PBEsol gives trigonal YScGa₂O₆ (P3̄m1, #164) (-1.5% biaxial strain in the (10-10) plane) an orientationally averaged effective hole mass (harmonic average) of 1.123 m_0, an E_strain of 4.669 meV per atom and an average in-plane stress (tensile positive) of -4.128 GPa.
r2SCAN predicts that orthorhombic Zr₂VW₃ (Cmmm, #65) (on the lattice of Ta2VW3) has a N(E) within ~0.2 eV of EF of 0.937 states/eV per atom.